First-principles data

Formula & System & Functional & Remark & Result \\
\hline
hydrogenated amorphous silicon carbonitride (SiCN:H) with 39% H (modelled as Si36N22C28H54) & reaction Si-C + NH3 → Si-NH2 + H-C of one molecule with one Si-C bond, at one 1.85 Å bond picked as typical, with the attacked Si bonded to 1 H, 1 N and 2 C, and the leaving C to 1 H and 3 Si at angles of 106°, 110° and 116° to the bond, in the product & r2SCAN+rVV10 & the glass is a bond-switching model & Bader atomic charge Q of the attacked silicon centre 2.87 e; Bader charge of the leaving carbon -1.40 e; net atomic charge of the molecule's N from Bader analysis -1.63 e; Bader charge on the transferred H atom -0.05 e \\
a-SiO2 after densification & reaction Si-O + H2O → Si-OH + H-O of one molecule with one Si-O bond, in the final state, for one site chosen for a low-lying TS (bond length 1.65 Å, attacked Si neighbors: 4 O, leaving O neighbors: 2 Si, Si–O–Si angle: 123°) & r2SCAN+rVV10 & the glass is a bond-switching model & Bader atomic charge Q of the attacked silicon centre 3.26 e; Bader charge of the leaving oxygen -1.47 e; net atomic charge of the molecule's O from Bader analysis -1.47 e; Bader charge on the transferred H atom 0.66 e \\
amorphous Si28B24N54C8H10 cell representing SiBCN with 8 at.% H & reaction Si-N + H2O → Si-OH + H-N of one molecule with one Si-N bond, at one 1.72 Å bond picked as typical, with the attacked Si bonded to 3 N and 1 C, and the leaving N to 1 B and 2 Si at angles of 108° and 117° to the bond, with the molecule beside it, before it reacts & r2SCAN+rVV10 & the glass is a bond-switching model; other bonds change too & Bader atomic charge Q of the attacked silicon centre 2.99 e; Bader charge of the leaving nitrogen -2.29 e; net atomic charge of the molecule's O from Bader analysis -1.43 e; Bader charge on the transferred H atom 0.63 e \\
hydrogenated amorphous silicon carbonitride (SiCN:H) with 21% H (modelled as Si46N32C26H28) & reaction Si-N + H2O → Si-OH + H-N of one molecule with one Si-N bond, at one 1.79 Å bond picked as typical, with the attacked Si bonded to 3 N and 1 C, and the leaving N to 3 Si at angles of 116° and 120° to the bond, before the molecule comes & r2SCAN+rVV10 & the glass is a bond-switching model & Bader atomic charge Q of the attacked silicon centre 3.01 e; Bader charge of the leaving nitrogen -2.29 e \\
amorphous SiOCN with 11% H (modelled as Si40O40N18C10H14) & reaction Si-N + H2 → Si-H + H-N of one molecule with one Si-N bond, at one 1.77 Å bond picked as typical, with the attacked Si bonded to 1 O, 2 N and 1 C, and the leaving N to 3 Si at angles of 107° and 122° to the bond, at the transition state & r2SCAN+rVV10 & the glass is a bond-switching model; the attacked bond doesn't fully break & Bader atomic charge Q of the attacked silicon centre 3.00 e; Bader charge of the leaving nitrogen -2.12 e; QTAIM charge of the molecule's attacking H atom -0.55 e; Bader charge on the transferred H atom 0.37 e \\
amorphous SiO2 with one OH group per six Si atoms (Si36O75H6 model) & reaction Si-OH + H2O → Si-OH + H2O of one molecule with one Si-OH bond, at one 1.61 Å bond picked for a low transition state, with the attacked Si bonded to 4 O, and the leaving O to 1 H and 1 Si at an angle of 120° to the bond, before the molecule comes & r2SCAN+rVV10 & the glass is a bond-switching model & Bader atomic charge Q of the attacked silicon centre 3.26 e; Bader charge of the leaving oxygen -1.46 e \\
fluorosilicate glass (SiOF) with 7% F (modelled as Si36F8O68) & reaction Si-F + H2 → Si-H + HF of one molecule with one Si-F bond, at one 1.58 Å bond picked as typical, with the attacked Si bonded to F at 1.58, O at 1.61, O at 1.61 and O at 1.61 Å, and the leaving F to 1 Si, with the molecule beside it, before it reacts & r2SCAN+rVV10 & the glass is a bond-switching model & Bader atomic charge Q of the attacked silicon centre 3.28 e; Bader charge of the leaving fluorine -0.84 e; QTAIM charge of the molecule's attacking H atom 0.00 e; Bader charge on the transferred H atom 0.01 e \\
hydrogenated amorphous silicon carbide (SiC:H) with 42% H (modelled as Si40C44H60) & reaction Si-Si + H2 → Si-H + H-Si of one molecule with one Si-Si bond, at one 2.41 Å bond picked as typical, with the attacked Si bonded to 3 C and 1 Si, and the leaving Si to 3 C and 1 Si at angles of 100°, 104° and 118° to the bond, with the molecule beside it, before it reacts & r2SCAN+rVV10 & the glass is a bond-switching model; other bonds change too; the molecule is no longer intact at the start & Bader atomic charge Q of the attacked silicon centre 2.72 e; Bader charge of the leaving silicon 2.73 e; QTAIM charge of the molecule's attacking H atom -0.70 e; Bader charge on the transferred H atom -0.76 e \\
amorphous Zn2SiO4 & reaction Si-O + H2O → Si-OH + H-O of one molecule with one Si-O bond, at one 1.6 Å bond picked for a low transition state, with the attacked Si bonded to 4 O, and the leaving O to 1 Si and 1 Zn at an angle of 109° to the bond, before the molecule comes & r2SCAN+rVV10 & a learned potential made the glass & Bader atomic charge Q of the attacked silicon centre 3.22 e; Bader charge of the leaving oxygen -1.50 e \\
amorphous SiO_x (x = 1.5) in a supercell of composition Si44O66 & reaction Si-Si + NH3 → Si-NH2 + H-Si of one molecule with one Si-Si bond, at one 2.33 Å bond picked as typical, with the attacked Si bonded to 3 O and 1 Si, and the leaving Si to 1 O and 3 Si at angles of 104°, 108° and 114° to the bond, in the product & r2SCAN+rVV10 & the glass is a bond-switching model & Bader atomic charge Q of the attacked silicon centre 3.23 e; Bader charge of the leaving silicon 1.61 e; net atomic charge of the molecule's N from Bader analysis -1.64 e; Bader charge on the transferred H atom -0.64 e \\
hydrogenated amorphous silicon nitride (SiN:H) with 20% H (modelled as Si44N62H26) & reaction Si-H + CH3OH → Si-OCH3 + H2 of one molecule with one Si-H bond, at one 1.48 Å bond picked as typical, with the attacked Si bonded to 1 H and 3 N, and the leaving H to 1 Si, in the product & r2SCAN+rVV10 & the glass is a bond-switching model & Bader atomic charge Q of the attacked silicon centre 3.11 e; net atomic charge of the molecule's O from Bader analysis -1.40 e \\
p-OSG (SiCOH) with 2 CH3 per 3 Si (cell composition Si27C18O45H54) & reaction Si-O + HBr → Si-Br + H-O of one molecule with one Si-O bond, at the transition state for one 1.64 Å bond selected for low TS energy, attacked Si coordinated to 3 O and 1 C, leaving O to 2 Si at 133° to that bond & r2SCAN+rVV10 & the glass is a bond-switching model & Bader atomic charge Q of the attacked silicon centre 3.01 e; Bader charge of the leaving oxygen -1.56 e; net atomic charge of the molecule's Br from Bader analysis -0.68 e; Bader charge on the transferred H atom 0.66 e \\